crystal	space group	theory	remark	result
K2TeO4	I4/mmm	r²SCAN+D3(BJ)	-	hole effective mass m_h* harmonically averaged over directions 2.168 mₑ
BaPO3	Fm-3m	PBEsol	-	hole effective mass m_h* harmonically averaged over directions 0.794 mₑ
CuAgGa2Br8	C2	r²SCAN	doubtful	hole effective mass m_h* harmonically averaged over directions 4.572 mₑ
ScKF4	P4/mmm	MS-PBEl	doubtful	hole effective mass m_h* harmonically averaged over directions 2.399 mₑ
Pb2CdS3	P-3m1	TASK	-	hole effective mass m_h* harmonically averaged over directions 0.462 mₑ
GaAsO4	I-4	BLYP	doubtful	hole effective mass m_h* harmonically averaged over directions 4.133 mₑ
YAlN2	P3m1	LDA	-	hole effective mass m_h* harmonically averaged over directions 1.721 mₑ
Ba2CaSe3	P-3m1	LDA	-	hole effective mass m_h* harmonically averaged over directions 0.405 mₑ; Hill-averaged shear modulus G_H 26.98 GPa; Young's modulus (Voigt–Reuss–Hill average) 68.26 GPa; elastic stiffness coefficient c11 79.79 GPa; elastic stiffness coefficient c12 27.17 GPa
LiZnP	P6_3mc	PBEsol	-	hole effective mass m_h* harmonically averaged over directions 0.243 mₑ; Hill-averaged shear modulus G_H 47.81 GPa; Young's modulus (Voigt–Reuss–Hill average) 117.6 GPa; elastic stiffness coefficient c11 146.4 GPa; elastic stiffness coefficient c12 63.48 GPa
Tl3IBr2	Immm	r²SCAN	doubtful	hole effective mass m_h* harmonically averaged over directions 0.406 mₑ
BaBeSnO4	Cm	LDA	doubtful	hole effective mass m_h* harmonically averaged over directions 2.640 mₑ
LiCuGa2SeS3	Cm	r²SCAN	doubtful	hole effective mass m_h* harmonically averaged over directions 0.671 mₑ